Computed values

Crystal  Space group  Method  E(VB) − E(VB−1) [eV]
Cs₃Pr₂PmSe₆  C2/m  r²SCAN+rVV10  0.00
C15H12O2  P21  r²SCAN+rVV10  0.00
ZnInGaTeS₃  P1  r²SCAN+rVV10  0.18
BaSrZr2O6  Cmmm  r2SCAN  0.00
Cs₄ThO₄  C2/m  r²SCAN+rVV10  0.28
CsPaI₆  R-3m  r²SCAN+rVV10  0.70
K₃Tb₂DySe₆  C2/m  r²SCAN+rVV10  0.00
Pm₂UO₆  Immm  r2SCAN  0.31
Cd4Te3O11(TeO3)  P-1  r2SCAN  0.00
Y₂Hf₂O₅Se₂  I4/mmm  r2SCAN  0.00
Cs2K2CdAs2  R-3m  r²SCAN+rVV10  0.31
ordered CsTe₀.₅S₁.₅  P2₁/c  r²SCAN+rVV10  0.00
Ba₄LuSbO₈  Cmmm  r2SCAN  0.23
Ca₂W₃O₈  Cm  r²SCAN+U  0.44
Cs₃SrSn₂Br₉  P-3m1  r²SCAN+rVV10  1.92
C₁₁H₁₇ClO₃Pd  P-1  r²SCAN+rVV10  0.00
Cs₂Tl₃Cl₅  C2/m  r²SCAN+rVV10  0.17
CsVO₂(NO₃)₂  P2₁2₁2₁  r2SCAN  0.00
AlSiTe  R-3m  r²SCAN+rVV10  0.84
Nb₂Sb₂S₇  Imm2  r²SCAN+rVV10  0.84
WF₆  Pnma  r²SCAN+rVV10  0.00
Na₇O₂(PO₄)  Ibam  r2SCAN  0.00
LiBiCdF₆  P-31c  r2SCAN  0.43
Ba₂CdSbP  P2₁/m  r²SCAN+rVV10  0.48
CsSnBrCl2  I4/mcm  r²SCAN+rVV10  3.00
AlOF  P4₁2₁2  r2SCAN  0.22
Ca₃Si₄P₆  P2₁/m  r2SCAN  0.15
RuAs4  P21/c  r2SCAN  0.09
Y₄AlSbS₉  Aea2  r2SCAN  0.00
Pr₂O₂Te  I4/mmm  r2SCAN  0.80
K₅CuO₂Se  P4/mmm  r²SCAN+rVV10  0.00
CsYBe₂Br₈  R-3  r²SCAN+rVV10  0.00